First-principles data

gas-phase HBr activation by PtCl2(CO) through oxidative addition to yield PtHBrCl2(CO) | transition-state theory with Eckart tunneling on PW6B95-D3(BJ)//ωB97X-D3(BJ) (remark: the same calculation in ωB97M-V missed its lab check on rates; overstated, as the saddle lies below the reactants; may be far slower at low pressure) | log10(k_∞/cm³ molecule⁻¹ s⁻¹) at 100 °C -12.8 | log10(k_∞/cm³ molecule⁻¹ s⁻¹) at 200 °C -12.9 | log10(k_∞/cm³ molecule⁻¹ s⁻¹) at 300 °C -12.9 | log10(k_∞/cm³ molecule⁻¹ s⁻¹) at 400 °C -12.9
gas-phase silyl group transfer between MoF5 and SiHCl3 producing Mo(SiCl3)F4 and HF | transition-state theory with Eckart tunneling on r2SCAN-D4//ωB97X-D3(BJ) (ωB97X-V for some structures) (remark: not checked against measurements) | log10(k_∞/cm³ molecule⁻¹ s⁻¹) at 100 °C -33.5 | log10(k_∞/cm³ molecule⁻¹ s⁻¹) at 200 °C -29.7 | log10(k_∞/cm³ molecule⁻¹ s⁻¹) at 300 °C -27.1 | log10(k_∞/cm³ molecule⁻¹ s⁻¹) at 400 °C -25.3
the gas-phase protolysis Ti(NH2)3F + NH3 → Ti(NH2)4 + HF | transition-state theory with Eckart tunneling on CCSD(T)//ωB97X-D3(BJ) (remark: the same calculation in ωB97M-V missed its lab check on rates; its basis overbinds saddles with such heavy atoms, so the barrier is probably too low) | log10(k_∞/cm³ molecule⁻¹ s⁻¹) at 100 °C -24.4 | log10(k_∞/cm³ molecule⁻¹ s⁻¹) at 200 °C -21.6 | log10(k_∞/cm³ molecule⁻¹ s⁻¹) at 300 °C -20.1 | log10(k_∞/cm³ molecule⁻¹ s⁻¹) at 400 °C -19.1
protonolysis reaction MoBr4(g) + CH3OH(g) → Mo(CH3O)Br3(g) + HBr(g) | transition-state theory with Eckart tunneling on r2SCAN-D4//ωB97X-D3(BJ) (remark: the same calculation in ωB97M-V missed its lab check on rates) | log10(k_∞/cm³ molecule⁻¹ s⁻¹) at 100 °C -14.9 | log10(k_∞/cm³ molecule⁻¹ s⁻¹) at 200 °C -14.6 | log10(k_∞/cm³ molecule⁻¹ s⁻¹) at 300 °C -14.4 | log10(k_∞/cm³ molecule⁻¹ s⁻¹) at 400 °C -14.2
gas-phase abstraction MoH2(EtCp)2 + H → MoH2(cyclo[C(CHCH3)CHCHCHCH])(EtCp) + H2 | transition-state theory with Eckart tunneling on PW6B95-D3(BJ)//ωB97X-D3(BJ) (remark: not checked against measurements) | log10(k_∞/cm³ molecule⁻¹ s⁻¹) at 100 °C -13.1 | log10(k_∞/cm³ molecule⁻¹ s⁻¹) at 200 °C -12.7 | log10(k_∞/cm³ molecule⁻¹ s⁻¹) at 300 °C -12.3 | log10(k_∞/cm³ molecule⁻¹ s⁻¹) at 400 °C -12.1
gas-phase protolysis Ni(CH2CHCH2)Cp + HN(CH3)2 → Ni(N(CH3)2)Cp + CH3CHCH2 | transition-state theory with Eckart tunneling on ωB97M-V//ωB97X-D3(BJ) (remark: this method missed its lab check on rates; needs a change of spin, so may be far slower) | log10 k (k in cm³ molecule⁻¹ s⁻¹, 100 °C, triplet path, high-pressure limit) -25.4 | log10 k (k in cm³ molecule⁻¹ s⁻¹, 200 °C, triplet path, high-pressure limit) -23.0 | log10 k (k in cm³ molecule⁻¹ s⁻¹, 300 °C, triplet path, high-pressure limit) -21.3 | log10 k (k in cm³ molecule⁻¹ s⁻¹, 400 °C, triplet path, high-pressure limit) -20.1
vapor-phase conversion of NiCl2 and GeH4 into NiHCl and GeH3Cl by exchange of ligands | transition-state theory with Eckart tunneling on PBE0-D3(BJ)//ωB97X-D3(BJ) (remark: not checked against measurements) | log10(k_∞/cm³ molecule⁻¹ s⁻¹) at 100 °C -20.4 | log10(k_∞/cm³ molecule⁻¹ s⁻¹) at 200 °C -18.5 | log10(k_∞/cm³ molecule⁻¹ s⁻¹) at 300 °C -17.3 | log10(k_∞/cm³ molecule⁻¹ s⁻¹) at 400 °C -16.4
abstraction CrO2Cl2(g) + SiH3(g) → CrO2Cl(g) + SiH3Cl(g) | transition-state theory with Eckart tunneling on CCSD(T)//ωB97X-D3(BJ) (remark: not checked against measurements; overstated, as the saddle lies below the reactants; its basis overbinds saddles with such heavy atoms, so the barrier is probably too low) | log10(k_∞/cm³ molecule⁻¹ s⁻¹) at 100 °C -14.5 | log10(k_∞/cm³ molecule⁻¹ s⁻¹) at 200 °C -14.2 | log10(k_∞/cm³ molecule⁻¹ s⁻¹) at 300 °C -13.9 | log10(k_∞/cm³ molecule⁻¹ s⁻¹) at 400 °C -13.7
protonolysis reaction Mo(OH)2F4(g) + H2O(g) → Mo(OH)3F3(g) + HF(g) | transition-state theory with Eckart tunneling on r2SCAN-D4//ωB97X-D3(BJ) (remark: the same calculation in ωB97M-V missed its lab check on rates) | log10(k_∞/cm³ molecule⁻¹ s⁻¹) at 100 °C -19.7 | log10(k_∞/cm³ molecule⁻¹ s⁻¹) at 200 °C -18.6 | log10(k_∞/cm³ molecule⁻¹ s⁻¹) at 300 °C -17.8 | log10(k_∞/cm³ molecule⁻¹ s⁻¹) at 400 °C -17.3
gas-phase ligand-exchange reaction MoF5 + SiH3N(CH3)2 → Mo(N(CH3)2)F4 + SiH3F | transition-state theory with Eckart tunneling on ωB97M-V//ωB97X-D3(BJ) (ωB97X-V for some structures) (remark: not checked against measurements; overstated, as the saddle lies below the reactants) | log10(k_∞/cm³ molecule⁻¹ s⁻¹) at 100 °C -9.5 | log10(k_∞/cm³ molecule⁻¹ s⁻¹) at 200 °C -10.0 | log10(k_∞/cm³ molecule⁻¹ s⁻¹) at 300 °C -11.0 | log10(k_∞/cm³ molecule⁻¹ s⁻¹) at 400 °C -11.7
vapor-phase conversion of SiF4 and SiCl(CH3)3 into SiClF3 and SiF(CH3)3 by exchange of ligands | transition-state theory with Eckart tunneling on r2SCAN-D4//ωB97X-D3(BJ) (remark: not checked against measurements) | log10(k_∞/cm³ molecule⁻¹ s⁻¹) at 100 °C -35.6 | log10(k_∞/cm³ molecule⁻¹ s⁻¹) at 200 °C -31.1 | log10(k_∞/cm³ molecule⁻¹ s⁻¹) at 300 °C -28.2 | log10(k_∞/cm³ molecule⁻¹ s⁻¹) at 400 °C -26.1
protonolysis reaction SiHCl2F(g) + HF(g) → SiCl2F2(g) + H2(g) | transition-state theory with Eckart tunneling on PBE0-D3(BJ)//ωB97X-D3(BJ) (remark: the same calculation in ωB97M-V missed its lab check on rates) | log10(k_∞/cm³ molecule⁻¹ s⁻¹) at 100 °C -31.0 | log10(k_∞/cm³ molecule⁻¹ s⁻¹) at 200 °C -27.3 | log10(k_∞/cm³ molecule⁻¹ s⁻¹) at 300 °C -24.9 | log10(k_∞/cm³ molecule⁻¹ s⁻¹) at 400 °C -23.1
the gas-phase reaction CoCp2 + Si(OCH3)(OSiH3)3 → Co(CH3O)Cp + Si(OSiH3)3(cyclo[CHCHCHCHCH]), second reactant: a molecular model of a methoxy group; surface modeled: silica | transition-state theory with Eckart tunneling on PBE0-D3(BJ)//ωB97X-D3(BJ) (remark: not checked against measurements; another of the model's groups binds in the highest saddle, which may lie too low; needs a change of spin, so may be far slower; another path, which needs no crossing of spins, may set the rate) | decadic logarithm of the limiting high-pressure rate constant k_∞ in cm³ molecule⁻¹ s⁻¹ at 100 °C on the quartet potential energy surface -33.6 | decadic logarithm of the limiting high-pressure rate constant k_∞ in cm³ molecule⁻¹ s⁻¹ at 200 °C on the quartet potential energy surface -30.0 | decadic logarithm of the limiting high-pressure rate constant k_∞ in cm³ molecule⁻¹ s⁻¹ at 300 °C on the quartet potential energy surface -27.5 | decadic logarithm of the limiting high-pressure rate constant k_∞ in cm³ molecule⁻¹ s⁻¹ at 400 °C on the quartet potential energy surface -25.8
gas-phase silyl group transfer between WO2Cl2 and SiHCl3 producing WO2(SiCl3)Cl and HCl | transition-state theory with Eckart tunneling on PW6B95-D3(BJ)//ωB97X-D3(BJ) (remark: not checked against measurements) | log10(k_∞/cm³ molecule⁻¹ s⁻¹) at 100 °C -39.4 | log10(k_∞/cm³ molecule⁻¹ s⁻¹) at 200 °C -34.2 | log10(k_∞/cm³ molecule⁻¹ s⁻¹) at 300 °C -30.7 | log10(k_∞/cm³ molecule⁻¹ s⁻¹) at 400 °C -28.3
gas-phase protolysis Ti(NH2)CpCl2 + NH3 → Ti(NH2)2CpCl + HCl | transition-state theory with Eckart tunneling on PW6B95-D3(BJ)//ωB97X-D3(BJ) (remark: the same calculation in ωB97M-V missed its lab check on rates) | log10(k_∞/cm³ molecule⁻¹ s⁻¹) at 100 °C -23.3 | log10(k_∞/cm³ molecule⁻¹ s⁻¹) at 200 °C -21.2 | log10(k_∞/cm³ molecule⁻¹ s⁻¹) at 300 °C -19.8 | log10(k_∞/cm³ molecule⁻¹ s⁻¹) at 400 °C -18.9
the gas-phase protolysis In(CH3O)2(CH3) + CH3OH → In(CH3O)3 + CH4 | transition-state theory with Eckart tunneling on PBE0-D3(BJ)//ωB97X-D3(BJ) (remark: the same calculation in ωB97M-V missed its lab check on rates) | log10(k_∞/cm³ molecule⁻¹ s⁻¹) at 100 °C -23.5 | log10(k_∞/cm³ molecule⁻¹ s⁻¹) at 200 °C -21.8 | log10(k_∞/cm³ molecule⁻¹ s⁻¹) at 300 °C -20.5 | log10(k_∞/cm³ molecule⁻¹ s⁻¹) at 400 °C -19.6